At the r2SCAN level, the (100) surface of Zn3BeSe4 (P-43m, cubic) shows a γ_surf of 0.66 J m⁻². According to r2SCAN, MgZn3Se4 (I-42m, tetragonal) has a bulk modulus B of 61 GPa. At the r²SCAN+rVV10 level, the (01-18) surface of Y4CuTe3 (R-3m, rhombohedral) shows a γ_surf of 0.73 J m⁻². At the r2SCAN level, Cs2WSe4 (Pnma, orthorhombic) shows a clamped-ion permittivity ε_∞ computed with the r2SCAN functional of 4.40. According to HSE06+D3, CuIn3Sb2Te2 (P-4m2) has a net magnetic moment μ of 0.00 μ_B/atom. At the r²SCAN+rVV10 level, SrAuGa (Imm2) (along: 0 1 1) shows a peak tensile stress σ_max of the ideal crystal of 5.4 GPa and a critical tensile strain ε_c at peak stress of 36 %. At the r²SCAN+U level, ZrVO4 (I41/a) (remark: the magnetic order is undecided) shows a net magnetic moment μ of 0.17 μ_B/atom. At the r2SCAN level, Cu3AsSe3S (Cm, monoclinic) shows a bulk modulus B of 71 GPa. At the r2SCAN level, Cu6InGe (Pmm2) shows a cell volume per atom of 13.1 A^3/atom. At the r2SCAN level, Na3SrMnN3 (R-3) shows a shear modulus G of 35 GPa and a Young's modulus E of 88 GPa. At the r2SCAN level, La2SiO5 (P21/c) shows a bulk modulus B of 101 GPa. According to r2SCAN, the (111) surface of Al3Si (Pm-3m) has a r²SCAN adsorption energy of F of -1.473 eV.